First-principles data

| Formula | Space group | Case | Method | Mean U_LR [eV] | Average intersite interaction V with the ligands from linear-response theory [eV] | d character of the VBM (PBEsol+U+V) [%] |
|---|---|---|---|---|---|---|
| CuVF8 | P-1 | element: Cu | PBEsol+U+V | 8.32 | 1.33 | 2 |
| MnTi(BO₃)₂ | R3̄ | element: Mn | PBEsol+U+V | 6.77 | 0.80 | 22 |
| LiMnCrO4 | Imma | element: Mn | PBEsol+U+V | 7.28 | 1.05 | 18 |
| BaCoF₄ | Cmc2₁ | element: Co | PBEsol+U+V | 7.16 | 1.38 | 46 |
| Ba₄CaTc₃O₁₂ | R3̄m | element: Tc | PBEsol+U+V | 4.79 | 1.19 | 33 |
| BaCrCl₄ | I4/mcm | element: Cr | PBEsol+U+V | 5.86 | 0.49 | 4 |
| KCuMnF₆ | Pccm | element: Mn | PBEsol+U+V | 6.43 | 1.60 | 37 |
| Li₃Fe₂P₃O₈ | Pm | element: Fe | PBEsol+U+V | 7.10 | 1.19 | 3 |
| MnTaO3F | P41 | element: Mn | PBEsol+U+V | 6.63 | 0.95 | 35 |
| KCrO2 | R-3m | element: Cr | PBEsol+U+V | 6.38 | 0.99 | 18 |
| zircon-type YCrO₄ | - | element: Cr | PBEsol+U+V | 6.87 | 1.46 | 32 |
| Mn₅O₈ | C2/m | element: Mn | PBEsol+U+V | 7.31 | 1.10 | 20 |